{"compound": "Zr6AuSn", "space_group": "Pm-3", "system": "Cd atom occupying a Sn lattice site (Cd_Sn), 1/4 substitution", "method": "r2SCAN", "a-axis length [angstrom]": 5.560, "⟨dNN⟩ (dopant site, 12-fold coordination) [angstrom]": 3.119, "relative variation of the volume per atom [%]": -0.173}